Calculated properties

HSE predicts that the Ta_Hf–H_i center in ferroelectric orthorhombic HfO2 (charge -3, spin 1/2, about C1 symmetry, nucleus: Hf with 8 O at 2.03 to 2.61 Å, 3.65 Å from the atom with the most spin) (remark: hardly checked against measurements for such a metal; the electron may be partly the host's own; the isotropic part lacks core polarization) has a principal ¹⁷⁷Hf hyperfine value (smallest in size) of 17.0 MHz, a principal ¹⁷⁷Hf hyperfine value (middle in size) of 17.8 MHz and a principal ¹⁷⁷Hf hyperfine value (largest in size) of 18.8 MHz.